Simulation summary

crystal	space group	case	functional	remark	result
cubic AuSn2	Fm-3m	-	DFT-PBE	-	DOS within ~0.2 eV of E_F 0.539 states/eV per atom
cubic Bi2TiAlO6	Fm-3m	under 6 GPa	DFT-PBEsol	-	atomic volume 11.0 A^3/atom
trigonal AuBiS2	P3m1	-	rev-vdW-DF2	-	atomic volume 27.0 A^3/atom
orthorhombic NaCoVO4	Cmcm	-	PBE+U	-	largest local magnetic moment (spin contribution) 2.720 μB
monoclinic SnGe3Te4	Cm	ε_biax = -1.5% in the (001) plane	AM05	doubtful: the gap is so narrow that the bands may be inverted	hole effective mass (harmonic mean over directions) 0.127 mₑ
tetragonal Co3Ni3Cd2C2	P4mm	-	DFT-PBE	-	DOS within ~0.2 eV of E_F 0.778 states/eV per atom; spin polarization near the Fermi level 12.04 %; largest local magnetic moment (spin contribution) 0.380 μB
trigonal Ga3Al2BN6	P3m1	-	PET-OMAD-S (machine-learned potential)	-	lowest Γ-point phonon frequency excluding acoustic modes (imaginary reported as negative) 79.69 cm^-1
Y2ScGaN4	R-3m	-4.5% uniaxial strain along [1-100], other dimensions held	mBJ	-	computed smallest valence-to-conduction band gap at the same k-point 2.015 eV
rhombohedral Ge2InSbS5	R3m	-	r²SCAN+rVV10	-	atomic volume 22.5 A^3/atom
cubic Au	Im-3m	-	DFT (LDA)	-	DOS within ~0.2 eV of E_F 0.268 states/eV per atom; average Fermi velocity 14.62 10⁵ m/s; energy relative to fcc 13.82 meV atom⁻¹
CPH6F	-	freestanding sheet	PBE+D2	doubtful	ionization potential (IP) 6.74 eV
CsKBr2	R-3m	at 2 GPa	PBE0@PBE	-	computed band gap 6.57 eV
hexagonal Mn3AlB2	P6_3/mmc	-	DFT-PBE	-	atomic volume 10.6 A^3/atom
NaLi2F3	P2/m	+1% biaxial strain in the (010) plane, other dimensions held	HSE06@PBE	-	computed smallest valence-to-conduction band gap at the same k-point 9.680 eV
NaSnP	P4/nmm	-	MACE-MPA-0 (machine-learned potential)	-	lowest Γ-point phonon frequency excluding acoustic modes (imaginary reported as negative) -46.78 cm^-1
AlB2-type HfB2	-	under uniaxial strain of -1.5% in the [0001] direction	WC	-	DOS within ~0.2 eV of E_F 0.094 states/eV per atom